[DFT-HSE06] Pb2ZrTiO6 (R3m), interstitial Si, with the pure elements as reservoirs (remark: a lower state may be missing; not checked against measurements): defect formation energy E^f for a mid-gap Fermi level = -1.62 eV, lowest-formation-energy charge state at midgap = 4 e, energy of formation for net charge +4 with the electron chemical potential at the VBM = -9.48 eV, energy of formation for net charge +2 with the electron chemical potential at the VBM = -3.42 eV
[r2SCAN with HSE06 band edges] wurtzite gallium nitride (No. 186), oxygen dopant on a nitrogen site (ON), μi = μi(pure element) for every species (remark: not checked against measurements): defect formation energy E^f for a mid-gap Fermi level = -2.49 eV, lowest-formation-energy charge state at midgap = 1 e
[r2SCAN with HSE06 band edges] zinc-blende boron phosphide, yttrium dopant on a boron site (YB), μi = μi(pure element) for every species (remark: not converged with the cell's size; not checked against measurements): defect formation energy E^f for a mid-gap Fermi level = 5.17 eV, lowest-formation-energy charge state at midgap = 0.00 e
[DFT-HSE06] zircon-type hafnium silicate, arsenic dopant on an oxygen site (AsO), μi = μi(pure element) for every species (remark: not checked against measurements): defect formation energy E^f for a mid-gap Fermi level = 9.88 eV, lowest-formation-energy charge state at midgap = 0.00 e, energy of formation for net charge +3 with the electron chemical potential at the VBM = 0.89 eV, energy of formation for net charge +1 with the electron chemical potential at the VBM = 6.47 eV, energy of formation for net charge 0 with the electron chemical potential at the VBM = 9.88 eV, energy of formation for net charge -1 with the electron chemical potential at the VBM = 14.18 eV
[rev-vdW-DF2 with HSE06 band edges] CuAu-I Ga0.5Al0.5As, bismuth dopant on an arsenic site (BiAs), ordered alloy, chemical potentials referenced to the elemental phases (remark: not checked against measurements): defect formation energy E^f for a mid-gap Fermi level = 1.52 eV, lowest-formation-energy charge state at midgap = 0.00 e
[r2SCAN with HSE06 band edges] bixbyite indium oxide (No. 206), rhenium dopant on an indium site (ReIn), 24d Wyckoff site, 6-fold oxygen coordination, average distance 2.19 Å, chemical potentials equal to those of the pure elements (remark: a lower state may be missing; not checked against measurements): defect formation energy E^f for a mid-gap Fermi level = -1.26 eV, lowest-formation-energy charge state at midgap = 3 e
[r2SCAN with HSE06 band edges] ceria (CeO2) (No. 225), silicon dopant on a cerium site (SiCe), μi = μi(pure element) for every species (remark: not checked against measurements): defect formation energy E^f for a mid-gap Fermi level = 4.84 eV, lowest-formation-energy charge state at midgap = 0.00 e
[DFT-HSE06] ordered Hf0.5Zr0.5O2 (No. 4), chromium dopant on a hafnium site (CrHf), ordered alloy, chemical potentials referenced to the elemental phases (remark: a hybrid suits this metal reservoir poorly; not checked against measurements): defect formation energy E^f for a mid-gap Fermi level = 5.04 eV, lowest-formation-energy charge state at midgap = -1 e, energy of formation for net charge +2 with the electron chemical potential at the VBM = 4.85 eV, energy of formation for net charge +1 with the electron chemical potential at the VBM = 5.17 eV, energy of formation for net charge 0 with the electron chemical potential at the VBM = 6.25 eV, energy of formation for net charge -1 with the electron chemical potential at the VBM = 7.91 eV